With PBE0-D3(BJ)//ωB97X-D3(BJ), we obtain for gaseous Hf(O)H (name: hydridooxohafnium) (remark: not checked against measurements) an IE_v of 7.55 eV, an adiabatic IE with rearrangement upon ionization of 7.31 eV, a vertical electron affinity of 1.31 eV, an EA_adiab of 1.33 eV and an anion VDE of 1.41 eV. Calculations on gaseous PbF2 (name: lead difluoride) with PBE0-D3(BJ)//ωB97X-D3(BJ) (remark: not checked against measurements) yield an IE_v of 11.49 eV, an adiabatic ionization energy (AIE) of 11.27 eV, a vertical electron affinity of 1.14 eV, an EA_adiab of 1.29 eV and an anion VDE of 1.45 eV. Calculations on gaseous AsH2(NHtBu) (name: (tert-butylamino)arsine) with ωB97M-V//ωB97X-D3(BJ) (remark: not checked against measurements) yield an IE_v of 8.71 eV. Calculations on gaseous GaMe2(OH) (name: hydroxodimethylgallium) with ωB97M-V//ωB97X-D3(BJ) (remark: not checked against measurements) yield an IE_v of 10.00 eV and an adiabatic ionization energy (AIE) of 9.14 eV. Calculations on gaseous V(NEtMe)2 (name: bis(ethylmethylamido)vanadium) with r2SCAN-D4//ωB97X-D3(BJ) (remark: not checked against measurements) yield an IE_v of 6.20 eV, an adiabatic ionization energy (AIE) of 5.46 eV, an EA_adiab of 0.42 eV and an anion VDE of 0.59 eV. With CCSD(T)//ωB97X-D3(BJ), we obtain for gaseous SiMeCl (name: chloro(methyl)silicon) (remark: not checked against measurements) an IE_v of 9.05 eV, an adiabatic ionization energy (AIE) of 8.63 eV, a vertical electron affinity of 0.64 eV and an anion VDE of 1.00 eV. With CCSD(T)//ωB97X-D3(BJ), we obtain for gaseous CrO3 (name: chromium trioxide) (remark: not checked against measurements; a large triples correction) an IE_v of 12.59 eV and a vertical electron affinity of 3.19 eV. Calculations on gaseous SiF2(NiPr2) (name: (diisopropylamido)difluorosilicon) with PBE0-D3(BJ)//ωB97X-D3(BJ) (remark: not checked against measurements) yield an IE_v of 7.81 eV, an adiabatic ionization energy (AIE) of 6.72 eV, a vertical electron affinity of 0.69 eV, an EA_adiab of 1.61 eV and an anion VDE of 2.45 eV. With ωB97M-V//ωB97X-D3(BJ), we obtain for gaseous SBr (name: sulfur monobromide) (remark: not checked against measurements) an IE_v of 9.48 eV, a vertical electron affinity of 2.38 eV, an EA_adiab of 2.52 eV and an anion VDE of 2.61 eV. Calculations on gaseous Mo(OH) (name: hydroxomolybdenum) with PBE0-D3(BJ)//ωB97X-D3(BJ) (remark: not checked against measurements) yield an IE_v of 7.66 eV, an adiabatic ionization energy (AIE) of 7.57 eV, a vertical electron affinity of 0.47 eV, an EA_adiab of 0.50 eV and an anion VDE of 0.52 eV. Calculations on gaseous GaH(OMe) (name: hydrido(methoxo)gallium) with ωB97M-V//ωB97X-D3(BJ) (remark: not checked against measurements) yield an IE_v of 8.13 eV, an adiabatic ionization energy (AIE) of 7.06 eV, a vertical electron affinity of 1.05 eV, an EA_adiab of 1.55 eV and an anion VDE of 1.93 eV. Calculations on gaseous GaF2(OH) (name: difluoro(hydroxo)gallium) with r2SCAN-D4//ωB97X-D3(BJ) (remark: not checked against measurements) yield an IE_v of 12.48 eV, an adiabatic ionization energy (AIE) of 11.76 eV, a vertical electron affinity of 0.47 eV, an EA_adiab of 1.48 eV and an anion VDE of 2.75 eV.